First-principles data

Crystal & Case & Functional & Remark & ¹⁷O quadrupole coupling constant (C_Q) [MHz] & Electric-field-gradient (EFG) asymmetry η \\
\hline
amorphous InGaZnO4 (a-InGaZnO4) & O atom (bonded to 2 In and 2 Ga; 3.12 Å from the defect) at an O vacancy holding one H (charge +1; as H on metal; the missing O was bonded to 3 In and 1 Zn; nearest metals Zn at 1.8 Å, In at 2.2 Å, In at 2.3 Å, In at 2.5 Å and Zn at 3.0 Å) & r2SCAN & such values missed their lab check; a learned potential made the glass & 3.06 & 0.31 \\